Simulation summary

The etch step (*Ge)GeH2(OH) + H(g) → *Ge• + GeH3(OH)(g) (H• breaking the last Ge-Ge back bond) on (111) surface of germanium with one H atop every top-layer Ge atom (1.25 nm^2 surface supercell) was studied in r²SCAN+rVV10 (remark: not checked against measurements), where its adsorption energy before reaction (negative if bound) equals -0.05 eV, its reaction energy (from the separated reactants to the separated products) equals -0.97 eV, its reaction energy (from the separated reactants to the adsorbed products, before desorption) equals -1.22 eV and its desorption energy of the gaseous product equals 0.26 eV.
Within HSE06-D3(BJ)//r²SCAN+rVV10, the reaction O-H* + Al(acac)3 → O-Al(acac)2* + Hacac (first ligand exchange) on α-cristobalite SiO₂(101) surface with 4.9 single silanol groups/nm² (slab area 1.63 nm² per cell) (remark: not checked against measurements) is found to have an adsorption energy before reaction (negative if bound) of -1.53 eV, a reaction energy (from the separated reactants to the separated products) of -0.80 eV, a reaction energy (from the separated reactants to the adsorbed products, before desorption) of -1.43 eV and a desorption energy of the gaseous product of 0.62 eV.
The etch step (*N)3Si(NH2) + HCl(g) → (*N)3SiCl + NH3(g) (HCl replacing NH2) on amorphous Si₃N₄ surface terminated with 4.3 NH₂ and 4.3 NH per nm² (reacting Si initially has N nearest neighbors at 1.72, 1.75, 1.77 and 1.77 Å and loses its bond to the one at 1.72 Å, 1.16 nm² cell) was studied in HSE06-D3(BJ)//r²SCAN+rVV10 with a CCSD(T) cluster correction (remark: not checked against measurements; a proton is already shared or passed in the adsorbed state; one patch of a glass that a learned potential made; one site of one small amorphous model; the surface is metastable, as it has a lower form), where its adsorption energy before reaction (negative if bound) equals -1.21 eV.
Within rev-vdW-DF2//r²SCAN+rVV10, the reaction Si-H* + Ni(acac)2 → Si-Ni(acac)* + Hacac (ligand exchange on a hydrogen-ended surface) on Si(100)-(2×1), with one H on each dimer atom (1.18 nm² cell) (remark: not checked against measurements) is found to have an adsorption energy before reaction (negative if bound) of -0.66 eV, a reaction energy (from the separated reactants to the separated products) of 0.47 eV, a reaction energy (from the separated reactants to the adsorbed products, before desorption) of -0.09 eV and a desorption energy of the gaseous product of 0.56 eV.